First-principles data

FeAl (P4/mmm), (100) surface, ending in Fe over Al by r²SCAN -> WF 4.15 eV
Mg2ZnP2 (P3m1), Al-on-Zn substitution, in the growth limit that most favours this defect by r2SCAN with HSE06 band edges -> E_form (EF at midgap) 0.48 eV
Ba4YSbO8(111) surface (Cmmm), outermost layer O, subsurface 2 Ba, from the bulk band edges by HSE06 -> E_vac − E_CBM -0.16 eV
CO2 (P42/mnm), (101) surface, ending in O over C, from the bulk band edges by HSE06 -> ionization potential 9.83 eV
ScTiN2(10-14) surface (R-3m), outermost layer ScTiN2, subsurface ScTiN2 by r²SCAN -> surface relaxation Δz of the outer N atoms (relative to the slab center, outward positive) 0.00 Å, surface relaxation Δz of the outer Ti atoms (relative to the slab center, outward positive) -0.17 Å, surface relaxation Δz of the outer Sc atoms (relative to the slab center, outward positive) -0.01 Å
BaGeF6(10-10) surface (R-3m), outermost layer F (out of 3 F), subsurface 2 F (out of 3 F) and BaGe, from the bulk band edges by r²SCAN -> E_vac − E_CBM 2.55 eV
Ge2TeSe (R3m), Nd-on-Ge substitution, 3a position (0, 0, 0.17), optimal growth conditions for forming this defect by r2SCAN+rVV10 with HSE06 band edges (remark: further charges may be stable) -> energy of formation for net charge +1 with the electron chemical potential at the VBM 1.60 eV, energy of formation for net charge -1 with the electron chemical potential at the VBM 1.79 eV, energy of formation for net charge -3 with the electron chemical potential at the VBM 2.27 eV
Ag2MgF8(001) surface (P21/c), outermost layer F (out of AgF), subsurface F, Ag (out of AgF), F, F, Mg, F, F, AgF, F, F, AgF and F by r²SCAN -> surface energy per unit area 0.53 J m⁻²
Cu3Cr8SnS16(10-11) surface (R3m), outermost layer S (out of 3 S), subsurface S, Cu and 2 Cr and, on the other side, outermost layer Cr, subsurface 2 S (out of 3 S) and Cr by r²SCAN -> average surface formation energy 0.75 J m⁻², average isotropic surface stress (positive = tensile) 0.0 N/m
Sr0.625Ba0.375Gd2O4 (Pnma), randomly mixed alloy by r²SCAN -> average sphere-integrated spin moment magnitude per Gd atom 6.84 Bohr magnetons
Ba2ZnSi2O7 (C2/c), K-on-Ba substitution by r2SCAN with HSE06 band edges (remark: further charges may be stable) -> charge-state transition level (0/−1) referenced to the VBM 1.25 eV, charge-state transition level (0/−1) under the CBM 4.67 eV
Sc6IrTe2(11-20) surface (P-62m), outermost layer Sc, subsurface 2 Sc and IrTe2 by r²SCAN -> WF 3.28 eV
BaPt5(10-11) surface (P6/mmm), outermost layer Pt, subsurface Pt and BaPt2 by r²SCAN -> WF 4.61 eV
Mg2InPN4 (Pmn21) by r2SCAN with HSE06 band edges -> p-type Fermi-level pinning energy relative to the valence band maximum 1.07 eV, EC − EF at the n-type dopability limit 0.27 eV
Hf2NbSi2(110) surface (P4/mbm), outermost layer a half layer of Si, subsurface Hf by r²SCAN -> WF 4.28 eV
RbSn2(PO4)3 (R-3), Sn-site vacancy, Wyckoff position 6c at (0, 0, 0.34) by r2SCAN with HSE06 band edges -> charge-state transition level (−3/−4) referenced to the VBM 4.50 eV, charge-state transition level (−3/−4) under the CBM 1.20 eV